Calculated properties

| Compound | System | Theory | Total spin population on the C atoms [electrons] | Total spin population on the Si atoms [electrons] | Total spin population on the Zn atoms [electrons] |
|---|---|---|---|---|---|
| 4H-silicon carbide | Zn_Si center, 4H phase, S = 3/2 center at the Si h site, net charge +1 e, local symmetry close to C_3v | r²SCAN on HSE06 geometries | 2.69 | 0.10 | 0.21 |